Computed values

Calculations on an unsaturated bond on a Si atom bonded to three other Si atoms, close to the interface of HfSiO4 on Si(001) (0.5 Å into the Si from interface 2, the lower (001) face of Si against HfSiO4, total charge 0, reaction: Si-H + H′2 → Si-H′ + HH′) with RPBE (remark: one path at one site in one model; the same calculation in HSE06 missed its lab check) yield an IS energy vs. isolated neutral passivated site + H2(g) of 0.48 eV, a saddle-point energy measured from the neutral passivated site and a gas-phase H2 molecule at infinite separation of 2.77 eV and a final-state energy relative to the isolated neutral passivated site and gas-phase H2 of 0.42 eV. With DFT-r2SCAN, we obtain for a N3≡Ga• dangling bond near the HfO2/GaN(0001) interface (0.7 Å into the GaN from interface 1, the Ga face, (0001), of GaN against HfO2, total charge 0, reaction: Ga-H + H′2 → Ga-H′ + HH′) (remark: one path at one site in one model; not checked against measurements) an IS energy vs. isolated neutral passivated site + H2(g) of 0.48 eV, a saddle-point energy measured from the neutral passivated site and a gas-phase H2 molecule at infinite separation of 1.99 eV and a final-state energy relative to the isolated neutral passivated site and gas-phase H2 of 0.48 eV.